GGA-PBEsol run on HfSi3O8 in C2, #5, fixed GeSi3O8 cell (remark: doubtful) finished: hole mass (harmonic mean over directions) = 3.008 m_e
GGA-PBEsol run on Ba2CaNb3O9 in Cmmm, #65 finished: lattice constant a = 5.729 Å, lattice constant b = 17.12 Å, lattice constant c = 4.040 Å, density = 6.181 g/cm³, mean distance to the nearest neighbour = 2.180 Å, shortest distance from Ba to its first shell of neighbours = 2.849 Å
rev-vdW-DF2 run on SnGe3Se2Te2 in Pm, #6 (remark: doubtful: the gap is so narrow that the bands may be inverted) finished: hole mass (harmonic mean over directions) = 0.241 m_e
GGA-PBEsol run on MgAl in R-3m, #166, ε = -3% along [1-100], all other strain components zero finished: density of states within about 0.2 eV of the Fermi level = 0.422 states/eV per atom, mean Fermi velocity = 11.41 10⁵ m/s, energy relative to the unstrained cell = 5.405 meV/atom, uniaxial stress, positive in tension = -3.167 GPa
GGA-PBE run on La2CoAlO6 in P4/mmm, #123 (remark: doubtful: it includes the strain energy of another functional's geometry) finished: formation energy = -2.88 eV/atom
LAK run on Y2Zr2O5Se2 in I4/mmm, #139, pressurized to 4 GPa finished: calculated smallest direct gap = 2.166 eV
GW (G0W0 from PBE) run on ScInN2 in R-3m, #166, pressurized to 4 GPa finished: calculated smallest direct gap = 3.235 eV
GGA-PBEsol run on CdGa2O4 in Cc, #9 finished: volume = 13.3 Å³/atom